DFT results

HSE gives VGe2 (space group P6222) a volume per atom of 14.2 Å3/atom. PET-OMAD-S (machine-learned potential) gives Sr3SiO (space group Imma) a softest optical mode frequency at q = 0 (negative if unstable) of 13.71 cm^-1. OFR2 gives TiWN2 (space group Pmmn) a computed energy band gap of 0.00 eV. r2SCAN+rVV10 gives ZnO (space group F-43m) ([110] axis strained by -2.4%, remaining dimensions unchanged) an E_strained − E_unstrained of 4.805 meV atom⁻¹ and a σ (uniaxial, tension positive) of -5.418 GPa. BLYP gives corundum-type Ga2O3 (-3.6% (10-10) biaxial strain, out-of-plane dimension fixed) an E_strained − E_unstrained of 36.76 meV atom⁻¹ and an average in-plane stress (tensile positive) of -16.93 GPa. HSE gives tetragonal GeP (space group I4mm) a density of states within about 0.2 eV of the Fermi energy of 0.174 states/eV per atom and a ⟨vF⟩ of 17.30 10⁵ m/s. HSE gives GaAl2P2Sb (space group I-4m2) (-3.6% uniaxial strain along [001], other dimensions held) a computed energy band gap of 1.56 eV. PET-OMat-S (machine-learned potential) gives PbSn3Se4 (space group Cmmm) an enthalpy of formation of -0.47 eV per atom. GGA-PBEsol gives Ca2AuP (space group Fm-3m) (remark: without LO-TO splitting) a highest-frequency Γ mode without LO–TO splitting of 201 cm^-1. r2SCAN+SOC predicts that MgAu2ZnIn (space group P3m1) has a volume per atom of 19.3 Å3/atom. r2SCAN+D3(BJ) predicts that Y2Se3 (space group Fddd) has a volume per atom of 28.5 Å3/atom. PET-OMAD-S (machine-learned potential) gives ordered Mg0.5Zn0.5Se (space group I-42d) (remark: without LO-TO splitting) a highest-frequency Γ mode without LO–TO splitting of 286 cm^-1.